Simulation summary

formula; space group; system; functional; remark; lowest principal elastic dipole moment at charge 0 (positive sign: defect expands the lattice) [eV]; intermediate eigenvalue of the elastic dipole tensor in charge state 0 (positive for lattice expansion) [eV]; P1 in the 0 charge state (elastic dipole principal values ordered P1 ≥ P2 ≥ P3, positive for dilatation of the crystal) [eV]
zinc-blende SiGe; F-43m; interstitial Mn, an ordered alloy, in the lowest form on its migration path; DFT-r2SCAN; not checked against measurements; 1.8; 1.8; 4.2